Q: What does optB88-vdW give for an iron dopant on a ruthenium site in YRuGa₅ (P4/mmm) (1 out of 4)?
A: The density of states N(E) averaged over approximately EF ± 0.4 eV is 0.365 states/eV per atom.

Task: estimate the DFT-PBEsol result for the (100) surface of EuC2 (I4/mmm) (5.7 Å film).
Answer: workfunction 3.4 eV

Task: estimate the DFT (LDA) result for a MgIrZn₂(100) slab (I4̄m2) (3.8 Å thick).
Answer: workfunction 3.3 eV

Task: estimate the vdW-DF3-opt2 result for V₂MoPd (P4/mmm) (remark: doubtful: it includes the strain energy of another functional's geometry).
Answer: formation energy -0.1 eV atom⁻¹

Task: estimate the DFT (r2SCAN) result for Bi substituting for Sb (site 2 of 2) in CaRhSb2 (R3m) (1 in 16).
Answer: density of states N(E) averaged over approximately EF ± 0.4 eV 0.381 states/eV per atom

Task: estimate the PET-MAD-S 1.6 (machine-learned potential) result for a neutral selenium monovacancy (site 2 of 3) in TaWSSe₃ (P6̄m2) (36-atom supercell, referenced to the pure elements) (remark: doubtful: it includes the strain energy of another functional's geometry).
Answer: formation energy 3.0 eV

Q: What does vdW-DF give for the (100) surface of Zr2BN (Cmcm) (8.3 Å film)?
A: The workfunction is 3.1 eV.

Q: What does DFT (r2SCAN) give for a neutral interstitial fluorine atom in glaserite-type K₃NaMo₂O₈ (P3̄m1) (42 atoms/cell)?
A: The net μ_spin per cell is 1 μ_B and the largest on-site spin moment is 0.432 μ_B.

Task: estimate the hybrid DFT (HSE06) result for Sr₃Ti₂SnO₉ (P3̄m1).
Answer: calculated widest gap in the density of states around EF 4.196 eV and calculated ε(lowest unoccupied) − ε(highest occupied) 4.196 eV

Task: estimate the PET-OMat-S (machine-learned potential) result for In₂Al₄P₅As (P3m1).
Answer: shear modulus (VRH average) 39.03 GPa, isotropic Young's modulus in the Voigt–Reuss–Hill (VRH) scheme 98.90 GPa, C11 125.5 GPa, C12 48.41 GPa, C13 35.86 GPa and C33 145.4 GPa

Task: estimate the AM05 result for Ta substituting for V in Ti5VN3 (Cmmm) (1 in 4).
Answer: density of states N(E) averaged over approximately EF ± 0.4 eV 0.534 states/eV per atom

Q: What does DFT (r2SCAN) give for the (11-20) surface of MgHf2C (R-3m) (8.1 Å film)?
A: The calculated energy band gap is 0.0 eV.

Q: What does DFT-PBEsol give for a Rb₂Li₂PbO₄(010) slab (C2/m) (6.9 Å thick)?
A: The γ_surf is 0.9 J/m².

Task: estimate the hybrid DFT (HSE06) result for Pb substituting for Li (site 2 of 5) in Li4TeO5 (P-1) (1 in 16).
Answer: calculated widest gap in the density of states around EF 3.153 eV and calculated ε(lowest unoccupied) − ε(highest occupied) 0.000 eV

Q: What does DFT (LDA) give for a neutral silicon monovacancy (site 11 of 12) in Si₆C (R3m) (42 atoms/cell)?
A: The density of states N(E) averaged over approximately EF ± 0.4 eV is 0.153 states/eV per atom.

Task: estimate the DFT-PBEsol result for a La₂IrPd(110) slab (P4/mmm) (5.0 Å thick) (remark: doubtful).
Answer: density of states N(E) averaged over approximately EF ± 0.2 eV 0.549 states/eV per atom

Task: estimate the HISS result for a Pt₂Ag(0001) slab (P3̄m1) (14.0 Å thick).
Answer: workfunction 6.0 eV

Task: estimate the hybrid DFT (HSE06) result for Eu2Ti2O5 (P4/mmm).
Answer: calculated energy band gap 0.0 eV

Q: What does DFT (r2SCAN) give for the neutral palladium self-interstitial in SrPd₂InSi (P4/nmm) (30 atoms/cell)?
A: The largest host-atom relaxation distance is 0.453 angstrom.

Q: What does hybrid DFT (HSE06) give for Y₂FeIr₄P₃ (P4̄m2)?
A: The density of states N(E) averaged over approximately EF ± 0.4 eV is 0.218 states/eV per atom, the near-EF spin polarization is -8.84 % and the largest on-site spin moment is 3.111 μ_B.

Q: What does PBEsol+SOC give for Ni₂Se₃ (R3̄c)?
A: The density of states N(E) averaged over approximately EF ± 0.4 eV is 0.593 states/eV per atom.

Task: estimate the hybrid DFT (HSE06) result for a neutral sulfur monovacancy (site 4 of 4) in Mg₂Zn₃S₄Se (Cm) (30 atoms/cell).
Answer: calculated widest gap in the density of states around EF 2.559 eV and calculated ε(lowest unoccupied) − ε(highest occupied) 2.559 eV

Q: What does r2SCAN+SOC give for the (11-20) surface of Ta4SnC2P (P-6m2) (6.5 Å film)?
A: The density of states N(E) averaged over approximately EF ± 0.2 eV is 0.436 states/eV per atom.

Q: What does DFT-PBEsol give for a chlorine dopant on an oxygen site in K₃MoO₃F₃ (R3) (1 out of 12)?
A: The net μ_spin per cell is 1 μ_B.

Q: What does r2SCAN+SOC give for the (001) surface of LaIr4Ge6 (I-42m) (4.5 Å film)?
A: The density of states N(E) averaged over approximately EF ± 0.2 eV is 0.480 states/eV per atom.

Task: estimate the evGW0@r2SCAN result for In5Ga3P4As4 (Cm).
Answer: calculated energy band gap 1.1 eV

Q: What does DFT-PBEsol give for the neutral germanium self-interstitial in Ca₆GeO₈ (Fm3̄m) (30 atoms/cell) (remark: doubtful)?
A: The net μ_spin per cell is 0.417 μ_B and the largest on-site spin moment is 0.054 μ_B.

Task: estimate the hybrid DFT (HSE06) result for CsK₃NiO₄ (Cm).
Answer: calculated energy band gap 1.5 eV

Q: What does HSEsol give for an InCu₃O₂(110) slab (Cmce) (4.6 Å thick)?
A: The calculated smallest valence-to-conduction band gap at the same k-point is 1.961 eV.

Q: What does SevenNet-0 (machine-learned potential) give for a neutral Pt-on-Ta antisite in TaPt (P4/nmm) (32-atom cell, Pt-rich)?
A: The formation energy is -0.9 eV.

Task: estimate the DFT-PBEsol result for a VCo₂NiSi₅(112̄0) slab (P3m1) (7.5 Å thick).
Answer: density of states N(E) averaged over approximately EF ± 0.2 eV 0.531 states/eV per atom

Q: What does DFT-PBEsol give for Ir₅Co₄ (I4/mmm) (remark: not the ground state)?
A: The density of states N(E) averaged over approximately EF ± 0.4 eV is 1.378 states/eV per atom, the near-EF spin polarization is -1.43 % and the largest on-site spin moment is 1.345 μ_B.